4H-silicon carbide, Ti replacing Si complexed with Mg replacing Si, 4H polytype, charge -1, spin 1/2, on the quasi-cubic site of Si and the quasi-cubic site of Si, about C1 symmetry, nucleus: C with 3 Si at 1.81 to 1.82 Å and 1 Mg at 2.07 Å, 3.47 Å from the atom with the most spin | PBEsol on HSE06 geometries | isotropic ¹³C hyperfine coupling a 3.35 MHz | axial ¹³C hyperfine coupling b (A∥ = a + 2b) 5.62 MHz | net spin on the atom (in its Voronoi cell) 0.056 electrons
diamond (carbon), C interstitial complexed with a substitutional Ge impurity, charge -1, spin 1/2, about Cs symmetry, nucleus: C with 4 C at 1.50 to 1.56 Å, 2.17 Å from the atom with the most spin, mean of 2 alike | DD-PBE0 on HSE06 geometries | isotropic ¹³C hyperfine coupling a 42.9 MHz | axial ¹³C hyperfine coupling b (A∥ = a + 2b) 3.68 MHz | net spin on the atom (in its Voronoi cell) 0.033 electrons